First-principles data

Q: What does the study of adsorption in HSE06 (starting from r2SCAN+rVV10's structures) give for the (100) surface plane of GeIrSe (P2<sub>1</sub>)?
A: The adsorption energy of O by HSE06 is 1.32 eV, the adsorption energy of S by HSE06 is -0.52 eV and the adsorption energy of O less that of S by HSE06 is 1.84 eV.

Q: What does r²SCAN give for Zr<sub>2</sub>TcIn (P4/mmm)?
A: The energy of formation is -0.46 eV/atom.

Q: What does r²SCAN give for Mg3Ga2S6 (R3)?
A: The energy of formation is -1.25 eV/atom.

Task: estimate the r2SCAN+rVV10 result for In<sub>5</sub>As<sub>3</sub>Se<sub>3</sub> (Pmm2).
Answer: shear modulus 17 GPa and Young's modulus 45 GPa

Q: What does r2SCAN+rVV10 give for In4AsP3 (P-43m)?
A: The shear modulus is 32 GPa and the Young's modulus is 84 GPa.

Q: What does a calculation of effective masses (r2SCAN on HSE06's structure, without spin-orbit coupling) give for CsInP2S7 (C2)?
A: The distance from the electrons' edge to the other spin's is 0.00 eV, the electrons' distance to the next band at their edge is 0.75 eV, the holes' least distance to the next band, among the states near their edge is 0.18 eV, the hole mass in the lightest direction is 1.22 mₑ, the hole mass in the heaviest direction is 12.03 mₑ and the distance from the holes' edge to the other spin's is 0.00 eV.

Task: estimate the r²SCAN result for the (111) surface plane of L12 ZrRh<sub>3</sub>.
Answer: surface energy 2.26 J/m2

Q: What does r2SCAN+rVV10 give for Hf6Zn6N (Fd-3m)?
A: The density is 11.78 g/cm³, the energy above competing phases is -8 meV/atom, the cohesive energy is 4.81 eV/atom and the states at Fermi level is 0.80 per eV per atom.